Computed values

Calculations on a neutral S vacancy (site 2 of 3) in HfZrS3Se (space group P3m1) (24-atom cell, from the pure elements) with PBE+D3(BJ) yield a formation energy of 4.35 eV.
With GGA-PBEsol, we obtain for the neutral La vacancy in H₅La₂ (space group I4₁/amd) (supercell size: 28 atoms, chemical potential limit: La-rich) a formation energy of 3.49 eV.
With WC, we obtain for a neutral In interstitial in InP (supercell size: 32 atoms, chemical potential limit: P-rich) (remark: doubtful: it includes the strain energy of another functional's geometry) a formation energy of 3.74 eV.
With LDA, we obtain for the neutral Cl vacancy in a sheet of ClCrO (24-atom simulation cell, with respect to the elemental phases) a formation energy of 3.11 eV.
With PET-OMAD-S (machine-learned potential), we obtain for a neutral Mo-on-Nb antisite defect in MoNbS₂Se₂ (space group P6̄m2) (24-atom simulation cell, with respect to the elemental phases) (remark: doubtful: it includes the strain energy of another functional's geometry) a formation energy of 0.45 eV.
Calculations on the neutral Te vacancy in GeTe (space group Cm) (in-plane strain: -1.6% biaxial, plane: (101̄0), cell size: 32 atoms, μ_Ge at the Ge-rich limit) with MACE-MPA-0 (machine-learned potential) yield a formation energy of 1.73 eV.
Calculations on a neutral Co-on-Ir antisite defect in CoIrNiSi₆ (space group Imm2) (36-atom simulation cell, with respect to the elemental phases) with PET-OMat-S (machine-learned potential) yield a formation energy of 0.21 eV.
Calculations on a neutral Si-on-Ga antisite defect in GaSiTh (space group I4̄m2) (30-atom simulation cell, with respect to the elemental phases) with GGA-PBEsol yield a formation energy of -0.06 eV.
Calculations on the neutral S vacancy in 2H-GaS (in-plane strain: +0.8% biaxial, plane: (0001), cell size: 32 atoms, μ_Ga at the Ga-rich limit) with PBE+D3(BJ) (remark: doubtful) yield a formation energy of 1.66 eV.
With LDA, we obtain for neutral interstitial B in C15 Mo₂Zr (space group Fd3̄m) (supercell size: 24 atoms, chemical potential limit: Zr-rich) (remark: doubtful: it includes the strain energy of another functional's geometry) a formation energy of 0.85 eV.
Calculations on the neutral Ir vacancy in half-Heusler IrMnSb (24-atom simulation cell, with respect to the elemental phases) with RPBE (remark: doubtful: it includes the strain energy of another functional's geometry) yield a formation energy of 0.66 eV.
With GGA-PBE, we obtain for the neutral Se vacancy (site 4 of 4) in Mo₂Se₈TiW (space group P6̄m2) (36-atom simulation cell, with respect to the elemental phases) (remark: doubtful: it includes the strain energy of another functional's geometry) a formation energy of 2.84 eV.
Calculations on a neutral Si vacancy (site 1 of 2) in YSi2TaO8 (space group I-4m2) (36-atom cell, from the pure elements) with GGA-PBEsol yield a formation energy of 14.29 eV.
With r²SCAN, we obtain for the neutral C vacancy (site 1 of 2) in CTa (space group P6₃mc) (supercell size: 32 atoms, chemical potential limit: Ta-rich) (remark: doubtful: it includes the strain energy of another functional's geometry) a formation energy of 1.54 eV.
With r²SCAN+rVV10, we obtain for the neutral Si vacancy (6-fold site) in Pt₂Si₃ (space group P6₃/mmc) (supercell size: 30 atoms, chemical potential limit: Si-rich) (remark: doubtful: it includes the strain energy of another functional's geometry) a formation energy of 1.01 eV.
With PBE+D3(BJ), we obtain for a neutral Br-on-I antisite defect (next to 3 Sn) in Br₂I₂PbSn (space group R3m) (24-atom simulation cell, with respect to the elemental phases) a formation energy of -0.19 eV.
With PET-OMat-S (machine-learned potential), we obtain for the neutral Y vacancy (6-fold site) in C₂IY₃ (space group P3̄m1) (24-atom simulation cell, with respect to the elemental phases) a formation energy of 6.92 eV.
Calculations on a neutral Sb-on-Ga antisite defect in AsBGaSb (space group R3m) (28-atom simulation cell, with respect to the elemental phases) with GGA-PBE (remark: doubtful: it includes the strain energy of another functional's geometry) yield a formation energy of 2.95 eV.
Calculations on the neutral C vacancy in CGe₃Si₂ (space group P3m1) (24-atom simulation cell, with respect to the elemental phases) with rSCAN (remark: doubtful: it includes the strain energy of another functional's geometry) yield a formation energy of -1.38 eV.
With MACE-MPA-0 (machine-learned potential), we obtain for a neutral Si-on-Tc antisite defect in Si₂Tc₂Th (space group I4/mmm) (25-atom supercell, +1.6% in-plane biaxial strain, (001)-oriented in the ordered crystal's frame, pure-element reservoirs) a formation energy of 0.65 eV.
Calculations on the neutral C vacancy in CNb₂O (space group R3̄m) (28-atom simulation cell, with respect to the elemental phases) with GGA-PBEsol yield a formation energy of 0.88 eV.
Calculations on a neutral Sb interstitial in HfK₂S₆Sb₂ (space group P3̄) (33-atom simulation cell, with respect to the elemental phases) with LDA (remark: doubtful: it includes the strain energy of another functional's geometry) yield a formation energy of 1.86 eV.
Calculations on the neutral Al vacancy (4-fold site) in Al₄O₈Sn (space group C2/m) (39-atom simulation cell, with respect to the elemental phases) with SevenNet-l3i5 (machine-learned potential) yield a formation energy of 11.76 eV.
With GGA-PBE, we obtain for a neutral O interstitial in AlInO₃ (space group R3c) (40-atom simulation cell, with respect to the elemental phases) a formation energy of 2.75 eV.